- an O vacancy near the interface of amorphous HfO2 on monolayer WS2, 3.2 Å into the amorphous HfO2 from interface 1, total charge 0, reaction: among the atoms of the O vacancy + H2, a step that breaks Hf-H and forms Hf-H: r2SCAN+rVV10 (remark: one path at one site in one model; a more direct path may be much lower; the start was held apart, and is no minimum; a doubtful saddle; no saddle lies above both ends; only H's modes are counted; not checked against measurements) ΔZPE of the forward barrier for H 0.000 eV, ZPE correction to the forward barrier (D) 0.000 eV, change in reverse barrier height due to zero-point energy, H case -0.063 eV, ZPE correction to the reverse activation energy (D) -0.045 eV, ZPE correction to the reaction energy (H) 0.063 eV, zero-point energy correction to the reaction energy, with deuterium 0.045 eV
- O vacancy near the interface of SiO2 on polar GaN surfaces, 6.1 Å into the amorphous SiO2 from interface 1, the Ga face, (0001), of GaN against SiO2, total charge 0, reaction: Si-Si + H2 → Si-H + H-Si: r2SCAN meta-GGA (remark: one path at one site in one model; may include a change elsewhere in the stack; only H's modes are counted; not checked against measurements) ΔZPE of the forward barrier for H 0.051 eV, ZPE correction to the forward barrier (D) 0.036 eV, change in reverse barrier height due to zero-point energy, H case -0.084 eV, ZPE correction to the reverse activation energy (D) -0.059 eV, ZPE correction to the reaction energy (H) 0.134 eV, zero-point energy correction to the reaction energy, with deuterium 0.095 eV